First-principles data

## GeSi5N8 (R-3m), Sb substituting for Si (4-fold site), 1 in 20
GGA-PBE results
total magnetic moment per cell: 0.926 μB
maximum atom-resolved spin moment: 0.190 μB

## γ-tritin tetranitride, Bi at the Sn position (4-fold site), site fraction 1/12
revPBE results
remark: doubtful
total magnetic moment per cell: 0.161 μB
maximum atom-resolved spin moment: 0.016 μB

## AlIn₄P₄As (Cm, no. 8), neutral As self-interstitial, 30 atoms/cell
LAK results
remark: doubtful
total magnetic moment per cell: 1 μB

## AlGaAsSb (Pmm2, no. 25), Fe at the Ga position, doped with 12.5% iron
HSE results
remark: doubtful: the k-mesh, or the interpolation on it, may be too coarse
total magnetic moment per cell: 3 μB

## β-trisilicon tetranitride, neutral N self-interstitial, 28 atoms/cell
GGA-PBE results
total magnetic moment per cell: 1 μB
maximum atom-resolved spin moment: 0.486 μB

## ordered Bi₂Se₁.₅Te₁.₅ (Cm, no. 8), Ge at the Bi position (site 3 of 4), site fraction 1/12
rVV10 results
remark: doubtful: the moment doesn't fit the electron count, so bands are partly filled on this k-mesh
total magnetic moment per cell: 0.542 μB
maximum atom-resolved spin moment: 0.048 μB

## BiSbTe₃ (R3m, no. 160), neutral Bi vacancy, 35 atoms/cell
LDA results
remark: doubtful
total magnetic moment per cell: 0.000 μB
maximum atom-resolved spin moment: 0.000 μB

## Ba2ZrTiO6 (Cm), neutral O vacancy (next to 2 Zr), 30-atom cell
GGA-PBEsol results
remark: doubtful: the moment doesn't fit the electron count, so bands are partly filled on this k-mesh
total magnetic moment per cell: 1.383 μB
maximum atom-resolved spin moment: 0.070 μB

## Zn₃CdMg₂O₆ (R3, no. 146), neutral Zn vacancy, 24 atoms/cell
GGA-PBEsol results
total magnetic moment per cell: 2 μB
maximum atom-resolved spin moment: 0.345 μB

## ordered W₀.₂₅Mo₀.₇₅S₂ (Pmm2, no. 25), neutral Mo self-interstitial, 24 atoms/cell
optB88-vdW results
total magnetic moment per cell: 0.007 μB
maximum atom-resolved spin moment: 0.003 μB

## CsI3 (Pnma), Ba substituting for Cs, 25% Ba
revPBE+D3 results
total magnetic moment per cell: 1 μB
maximum atom-resolved spin moment: 0.499 μB

## GeSi₂N₄ (Pm, no. 6), neutral N vacancy (site 3 of 8), 28 atoms/cell
PBE+D3(BJ) results
remark: doubtful
total magnetic moment per cell: 0.498 μB
maximum atom-resolved spin moment: 0.092 μB

## Ge3N4 (P31c), S substituting for N (site 3 of 4), 1 in 16
mBJ results
total magnetic moment per cell: 1 μB
maximum atom-resolved spin moment: 0.340 μB

## sodium hydrogen fluoride (R3̄m, no. 166), Pt at the Na position, site fraction 1/8
GGA-PBEsol results
total magnetic moment per cell: 1 μB
maximum atom-resolved spin moment: 0.710 μB

## ordered Sn₀.₂Si₀.₈C (P3m1, no. 156), neutral Si vacancy (site 3 of 4), 30 atoms/cell
GGA-PBE results
remark: doubtful: the moment doesn't fit the electron count, so bands are partly filled on this k-mesh
total magnetic moment per cell: 1.5 μB
maximum atom-resolved spin moment: 0.191 μB

## ordered In₀.₇₅Al₀.₂₅N (Pm, no. 6), neutral In vacancy (site 2 of 3), 32 atoms/cell
GGA-PBE results
total magnetic moment per cell: 3.001 μB
maximum atom-resolved spin moment: 0.449 μB

## lead difluoride (Immm, no. 71), Cu at the Pb position, (110)-oriented, in-plane biaxial strain of +1.6%, 1 of 8 sites doped
r²SCAN results
remark: doubtful
total magnetic moment per cell: 1 μB

## CuRbO (I4/mmm, no. 139), N at the O position, doped with 25% nitrogen
GGA-PBEsol results
total magnetic moment per cell: 1 μB
maximum atom-resolved spin moment: 0.326 μB

## ordered AlAs₀.₅P₀.₅ (P3m1, no. 156), neutral antisite Al on the P sublattice (site 1 of 2), 32 atoms/cell
LDA results
remark: doubtful: the moment doesn't fit the electron count, so bands are partly filled on this k-mesh
total magnetic moment per cell: 0.626 μB
maximum atom-resolved spin moment: 0.055 μB

## CdMnTe2 (Cmmm), I substituting for Te (next to 4 Cd and 2 Mn), 1 in 16
GGA-PBE results
remark: doubtful
total magnetic moment per cell: 0.002 μB
maximum atom-resolved spin moment: 4.323 μB

## Pb₂SnSi₃Ge₆ (P31m, no. 157), neutral Pb vacancy, 36 atoms/cell
r²SCAN results
remark: doubtful
total magnetic moment per cell: 0.250 μB
maximum atom-resolved spin moment: 0.035 μB

## NaO3Cl (P-1), Se substituting for Cl, 1 in 6
GGA-PBEsol results
total magnetic moment per cell: 1 μB
maximum atom-resolved spin moment: 0.221 μB

## SnSiO4 (Cmmm), Bi substituting for Si, 1 in 4
GGA-PBEsol results
remark: doubtful
total magnetic moment per cell: 0.149 μB
maximum atom-resolved spin moment: 0.034 μB

## ordered MoS₁.₅Se₀.₅ (P1̄, no. 2), Fe at the Mo position (next to 4 S and 2 Se), site fraction 1/8
PBE+D3(BJ) results
total magnetic moment per cell: 2.006 μB
maximum atom-resolved spin moment: 1.731 μB

## Cr₄AlCuS₈ (I4̄m2, no. 119), neutral Cr vacancy, 28 atoms/cell
GGA-PBEsol results
total magnetic moment per cell: 18 μB
maximum atom-resolved spin moment: 2.847 μB

## ordered MgSe₀.₂₅Te₀.₇₅ (P4̄m2, no. 115), P at the Se position, site fraction 1/4
PBEsol+D3(BJ) results
total magnetic moment per cell: 1 μB
maximum atom-resolved spin moment: 0.540 μB

## chromic fluoride (R3̄c, no. 167), O at the F position, site fraction 1/24
GGA-PBE results
total magnetic moment per cell: 23 μB
maximum atom-resolved spin moment: 2.828 μB

## In3GaTe2Se2 (P3m1), neutral Ga vacancy, 32-atom cell
PBE+D3(BJ) results
remark: doubtful: the moment doesn't fit the electron count, so bands are partly filled on this k-mesh
total magnetic moment per cell: 0.531 μB
maximum atom-resolved spin moment: 0.039 μB

## LuSi₂NbO₈ (I4̄m2, no. 119), B at the Si position (site 2 of 2), site fraction 1/6
r²SCAN results
total magnetic moment per cell: 1 μB
maximum atom-resolved spin moment: 0.188 μB

## AlY₂LaO₆ (R3, no. 146), N at the O position (next to 1 Al, 1 La and 2 Y), doped with 8.33% nitrogen
GGA-PBEsol results
total magnetic moment per cell: 0.998 μB
maximum atom-resolved spin moment: 0.479 μB

## Zn2SiO4 (I-42d), neutral Zn vacancy, 28-atom cell
PBE+D3(BJ) results
total magnetic moment per cell: 2 μB
maximum atom-resolved spin moment: 0.182 μB

## cubic tripotassium antimonide, neutral Sb vacancy, 32 atoms/cell
HSE results
total magnetic moment per cell: 1 μB
maximum atom-resolved spin moment: 0.022 μB